Computed values

ordered AlP0.75As0.25 [I-42m], +2.4% axial strain in the [001] direction by r2SCAN meta-GGA => mean transverse strain -0.756 %
MgHg6Te7 [R3m], -0.8% axial strain in the [0001] direction by r2SCAN meta-GGA => mean transverse strain 0.230 %
InAl2N3 [I-4m2], -3% axial strain in the [110] direction by r2SCAN meta-GGA => mean transverse strain 1.121 %
alpha-Co [P63/mmc], -1% axial strain in the [1-100] direction by DFT (PBEsol) => mean transverse strain 0.305 %